[r2SCAN meta-GGA] bixbyite In₂O₃ (No. 206), substitutional rhenium on the indium site (ReIn), Wyckoff position 24d, coordinated by 6 O at an average distance of 2.19 Å: distance from the Re atom to its nearest neighbour, O (charge +4) = 1.83 Å, displacement of the Re atom from the lattice site (charge +4) = 0.04 Å, distance from the Re atom to its nearest neighbour, O (charge +3) = 1.84 Å, displacement of the Re atom from the lattice site (charge +3) = 0.05 Å, distance from the Re atom to its nearest neighbour, O (charge +2) = 1.94 Å, displacement of the Re atom from the lattice site (charge +2) = 0.02 Å
[ωB97M-V//r2SCAN+rVV10] β-ZrF4(-111), reaction Zr(PMe3)* + 4 F* → Zr vacancy + ZrF4(PMe3)(g) at a top Zr atom (originally bonded to 6 F), 1.80 nm² cell (remark: not checked against measurements; a state may be metastable): desorption energy of the etch product = 3.03 eV
[RPBE//rev-vdW-DF2] CH₃CHCH₂ adsorbed on CoSi₂(110) exposing both Co and Si atoms (remark: the same calculation in rev-vdW-DF2 missed its lab check): adsorption energy (negative if bound) = -0.61 eV, formation energy (against CH4(g) and H2(g)) = 2.42 eV
[ωB97X-D3(BJ)] gas-phase reaction HfCp2Cl2 + Si(O)(OSiH3)2 → Hf(OSi(OSiH3)2(cyclo[CHCHCHCHCH]))CpCl2, second reactant: a molecular model of a silanone, which is an Si=O; surface modeled: silica: Hf-C distance (broken bond, in the product) = 4.00 Å, Hf-C Mayer bond order (broken bond, in the product) = 0.03, Hf-O distance (new bond in the product) = 1.93 Å, Hf-O Mayer bond order (new bond in the product) = 0.99, Si-C distance (new bond in the product) = 1.87 Å, Si-C Mayer bond order (new bond in the product) = 0.98
[r2SCAN with HSE06 band edges] trigonal YOF, substitutional titanium on the yttrium site (TiY) (remark: this method missed its lab check on levels): zero phonon line (hole capture at charge 0) = 4.26 eV, relaxation energy (hole capture at charge 0) = 1.38 eV, mean phonon energy (hole capture at charge 0) = 65 meV, lower bound on the Huang Rhys factor (hole capture at charge 0) = 21.3, classical barrier to nonradiative capture (hole capture at charge 0) = 1.51 eV, emission width at 300 K (hole capture at charge 0) = 0.76 eV
[transition-state theory on r2SCAN+rVV10 (no better than guessing on published processes)] bare Cu(111) surface versus a methylated amorphous SiO₂ surface used to model SiOCH, with 2.8 Si-CH₃ and 1.4 OH per nm², initial uptake of (2,4-dimethylpentadienyl)(ethylcyclopentadienyl)ruthenium after the inhibitor (dimethylamino)trimethylsilane (100 Pa; a layer with a one-molecule gap in each cell wherever it stays, which leaves SiOCH with none), under 10 Pa of precursor (remark: this method missed its lab check on sticking probabilities; first steps on ideal surfaces, not a film's selectivity; one patch of a glass that a learned potential made; the limits are for a further step that takes 1 s or no time; the slab may have a lower form; this approach missed its lab check on selectivity; uptake on Cu(111) may be too high; uptake on SiOCH may be too low): lower limit of log10 of the uptake rate on Cu(111) over that on SiOCH (150 °C) = 8.6, upper limit of log10 of the uptake rate on Cu(111) over that on SiOCH (150 °C) = 10.1
[HISS] SiO2 on Si(001) (model 4), Si dangling bond (backed by three Si, a centre of the Pb family) near the interface, 1.3 Å into the Si from interface 1 (remark: one site in one model; one charge is only metastable; the same calculation in HSE06 failed its lab check): transition level above valence band of Si (+1/0) = -0.07 eV
[ωB97M-V//ωB97X-D3(BJ)] the gas-phase reaction HfCpCl3 + SiF(OSiH3)3 → HfCl3F + Si(OSiH3)3(cyclo[CHCHCHCHCH]), second reactant: a molecular model of a fluoride; surface modeled: silica (remark: not checked against measurements): activation enthalpy at 298 K (from separated reactants, singlet path) = 163.2 kJ/mol
[r2SCAN+rVV10] model SiOCH: methylated a-SiO₂, 2.8 Si-CH₃ nm⁻², 1.4 OH nm⁻², inhibitor layer of ethanol (bound by EtOH → C2H5O* + H*, opening a bond of the surface), grafting density 0.7 molecules/nm², 1.45 nm² simulation cell (remark: one patch of a glass that a learned potential made; sensitive to the site; the slab may have a lower form; this layer may not form): fraction of the surface covered by the molecules' van der Waals spheres = 0.15, diameter of the widest opening = 10.2 Å, mean height of the molecules' top atoms above the surface = 1.9 Å
[RPBE ΔSCF on r2SCAN+rVV10 geometries] bare (110) face of RuAl, F atom (bonded to Al and Ru of the surface) of reacted HF (split into F (on Al and Ru) and H (on Ru)), θ = 1.00 nm⁻² (remark: not checked against measurements; other products may be lower): core-level F 1s binding-energy shift (relative to F bonded to H in gaseous HF, after adding the adsorbate-free surface's work function) = -5.54 eV
[r2SCAN+rVV10//rev-vdW-DF2] HCHO(ads) on Ni(111) (remark: the same calculation in rev-vdW-DF2 missed its lab check): adsorption energy (negative if bound) = -1.30 eV, formation energy (against CH4(g), H2O(g) and H2(g)) = 1.31 eV
[r2SCAN meta-GGA] N on O's site in amorphous In-Ga-Zn oxide (In:Ga:Zn = 1:4:1), at an O site originally bonded to Ga at 1.88 Å, Ga at 1.89 Å, Ga at 2.00 Å (remark: a learned potential made the glass; not checked against measurements, and a related check on crystals missed; a single hole may be bound too weakly; one site in one model; may include the glass's own relaxation; includes a lasting rearrangement of the glass): effective correlation energy U = 0.07 eV
[RPBE] Si-terminated fluorite CoSi2(111) / B20 CoSi(001) junction, written bottom/top, 5:3 surface unit cells matched, mismatch strain up to 2.5%, each crystal twisted by 7° from the previous one (close-packed rows) (remark: the same calculation in r2SCAN missed its lab check; an idealized interface): work of adhesion (between the lower CoSi2 and the upper CoSi) = 2.09 J/m²
[RPBE] θ-CuAl2 (I4/mcm), Sn on Al's site (remark: not checked against measurements): relaxation volume = 9.4 Å³, slope of the formation energy with tensile biaxial strain in the (001) plane = -56 meV/%, slope of the formation energy with tensile strain under uniaxial stress along [100] = -18 meV/%
[HSE06 + Boltzmann transport with a constant mean free path] LaGeI (No. 164), geometry optimized at the r²SCAN level (remark: the same calculation in r2SCAN missed its lab check; without dispersion, so weakly bound layers or chains may lie too far apart; so anisotropic that a polycrystal's value can lie far from the mean; numerically unsure, as it hardly conducts in one direction): apparent carrier density from the size of the mean Hall coefficient at 295 K = 0.363 ×10²² cm⁻³
[rev-vdW-DF2] 2L HfSe₂ with antiparallel AbC-AcB stacking order, stacking sequence read from the bottom up, capital letters denote anions (remark: not checked against measurements): electrostatic potential step (vacuum above minus below) = 80.5 mV, interlayer shear mode of rigid layers = 11.8 cm-1, interlayer breathing mode of rigid layers = 27.3 cm-1, mean electrostatic potential at the upper layer's atoms minus the lower's = 68.3 mV
[r2SCAN-D4//ωB97X-D3(BJ)] gas-phase dissociative electron attachment e⁻ + MoOCl(NMe2) → MoO(NMe2) + Cl⁻ (remark: not checked against measurements; a ground state's spin is unsure): thermochemical threshold energy at 0 K = 0.90 eV
[r2SCAN on r2SCAN+rVV10 geometries] amorphous Si₃N₄ (NH₂: 4.3 nm⁻², NH: 4.3 nm⁻²), intact adsorbed SiH2Cl2, θ = 0.86 nm⁻² (remark: one small patch, and a learned potential made the glass; the surface is metastable, as it has a lower form): shift of the vacuum level by the adsorbate (relative to the adsorbate-free surface) = 1.11 eV
[optB88-vdW//rev-vdW-DF2] surface step AlH₂* + CoCl₂* → AlH₂Cl* + CoCl* on the Al/Co-terminated (110) face of CoAl (remark: this method puts whole depositions too far uphill; the program warned about an electronic state): reaction energy (each species adsorbed separately) = -1.03 eV
[a collision-limit estimate on r2SCAN-D4//PBE0-D3(BJ) with Lindemann falloff] gas-phase reaction AlH2(Me-amd) → AlH(Me-amd) + H, Me-amd: N,N'-dimethylacetamidinate (remark: not checked against measurements): log10 of an upper bound on the rate constant in s⁻¹ (300 °C, in 100 Pa of N2) = -14.7
[RPBE//r2SCAN+rVV10] clean TiO₂(110) (rutile), etch step ClF3(g) → ClF2 (on 1 O) + F (on 1 Ti) (ClF3 breaking its Cl-F bond), 1.15 nm² supercell (remark: not checked against measurements; sensitive to the slab's thickness): adsorption energy before reaction (negative if bound) = 0.10 eV, reaction energy (from the separated reactants to the product) = -0.87 eV
[B2GP-PLYP-D3(BJ)//ωB97X-D3(BJ)] gas-phase dissociative ionization e⁻ + Si(allyl)F3 → Si(allyl)F2⁺ + F + 2 e⁻ (remark: not checked against measurements): thermochemical threshold energy at 0 K = 14.18 eV
[r2SCAN ΔSCF on r2SCAN+rVV10 geometries] Ir(111)-(2×2) with 0.25 ML of O in fcc sites, N atom (bonded to 2 C and Ta; N-C 1.45 to 1.46 Å, N-Ta 2.04 Å; one of 2 alike) of intact adsorbed Ta(NMe2)5, θ = 0.98 nm⁻² (remark: its lab check passed, but had no case like this; at best metastable, as a reacted form is lower; the hole is probably overscreened in this small cell): core-level N 1s binding energy (from the Fermi level, calibrated to one measured line) = 397.67 eV
[r2SCAN meta-GGA] amorphous In-Ga-Zn oxide (In:Ga:Zn = 1:3:2), O atom (bonded to 1 In, 1 Ga and 1 Zn; 3.29 Å from the defect) at an O vacancy holding two H (charge +2; as one H on metal and a hydroxyl; the missing O was bonded to 1 In, 1 Ga and 2 Zn; nearest metals Ga at 1.7 Å, Zn at 2.1 Å, Zn at 2.3 Å, In at 2.8 Å and Ga at 3.5 Å) (remark: such values missed their lab check; a learned potential made the glass): quadrupole coupling C_Q of ¹⁷O = 5.14 MHz, field-gradient asymmetry η = 0.51
[scalar-relativistic MP2] isolated La⁰–Ta⁰ atom pair, lowest state identified, atoms colliding head-on, vs. initial relative kinetic energy (remark: not checked against measurements; lacks spin-orbit coupling, which matters here): distance of closest approach (at 100 eV) = 1.247 Å, distance of closest approach (at 300 eV) = 1.002 Å
[RPBE] Bi4 cluster adsorbed on the bare theta-TaN(0001) surface with Ta termination, lowest-lying isomer found, unreacted with the support (remark: the same calculation in r2SCAN+rVV10 missed its lab check; a larger cell may hold a lower, longer shape): binding energy per atom against isolated adatoms (positive if bound) = -0.17 eV, energy to detach one atom as an isolated adatom = -0.31 eV, binding energy per atom against free atoms (positive if bound) = 3.89 eV, energy to split into adsorbed clusters of 2 and 2 atoms = 0.09 eV
[r2SCAN+rVV10] single Pb atom on free-standing graphene with a 3-atom vacancy cluster (trivacancy), in its adsorbed configuration (remark: this method missed its lab check): distance from the sheet's mid-plane = 1.71 Å
[LAK + Boltzmann transport with a constant mean free path] TaCoB2 (Pnma), r2SCAN structure, axes b < a < c (remark: the same calculation in r2SCAN missed its lab check; a component's sign depends on the scattering that is assumed): ordinary weak-field Hall coefficient at 295 K (negative if electron-like) (field along a) = 12.8 ×10⁻¹⁰ m³/C, ordinary weak-field Hall coefficient at 295 K (negative if electron-like) (field along b) = 5.77 ×10⁻¹⁰ m³/C, ordinary weak-field Hall coefficient at 295 K (negative if electron-like) (field along c) = 0.888 ×10⁻¹⁰ m³/C, ordinary weak-field Hall coefficient at 295 K (negative if electron-like) (averaged over directions) = 6.48 ×10⁻¹⁰ m³/C
[CCSD(T)//ωB97X-D3(BJ)] gas-phase dissociative ionization e⁻ + C6H5F → C6H4F (SMILES Fc1[c]cccc1) + H⁺ + 2 e⁻, parent molecule: fluorobenzene: thermochemical threshold energy at 0 K = 18.51 eV
[transition-state theory on optB88-vdW//r2SCAN+rVV10] Mo(110) (clean surface), HfCl4 adsorbed on a full inhibitor layer of pyridine (bound by pyridine → C5H4N* + ½ H2; 4.6 per nm²), less one molecule per cell,, surface cell area 1.54 nm² (remark: not checked against measurements; the inhibitors move aside, over an unknown barrier; with estimated vibrations): Arrhenius activation energy of molecular desorption (250 °C) = 1.23 eV, log10 of the rate constant of molecular desorption in s⁻¹ (150 °C) = 2.5, log10 of the rate constant of molecular desorption in s⁻¹ (250 °C) = 5.3, log10 of the rate constant of molecular desorption in s⁻¹ (350 °C) = 7.2
[CCSD(T)//PBE0-D3(BJ)] gas-phase reaction YMe3 → YMe2 + Me (remark: not checked against measurements): bond dissociation enthalpy at 298 K = 273.3 kJ/mol
[rev-vdW-DF2 on r2SCAN+rVV10 geometries] SiN:H (amorphous, H content 20 at.%, model Si₄₄N₆₂H₂₆), reaction Si-N + H2S → Si-SH + H-N of one molecule with one Si-N bond, at one 1.79 Å bond picked for a low transition state, for a low product and as typical, with the attacked Si bonded to 1 H and 3 N, and the leaving N to 1 H and 2 Si at angles of 109° and 136° to the bond (remark: the same calculation in r2SCAN+rVV10 missed its lab check on reaction energies; the glass is a bond-switching model; includes a lasting rearrangement of the glass): reaction energy (from the free gas and the empty glass, negative if favourable) = -0.83 eV